Crystal & Case & Method & Remark & Hf 4f7/2 BE (vs. E_vac of the adsorbate-free surface, one-point calibration to experiment) [eV] \\
\hline
hydroxylated m-HfO2(-111) slab with 2.3 singly coordinated and 2.3 bridge-bonded OH groups per nm² of surface & surface Hf atom (bonded to 6 O, and to N of the adsorbate; 1.8 Å below the adsorbate-free surface's top heavy atom; one of 2 alike) beside the adsorbed product of the step O-H* + Ga(NMe2)3 → O-Ga(NMe2)2* + HNMe2, 0.76 nm⁻² coverage & PBEsol ΔSCF on r²SCAN+rVV10 geometries & its lab check passed, but had no case like this; its calibration, in a metal, may not carry over; the product may have lower forms; less sure for a transition metal in a compound & 21.05 \\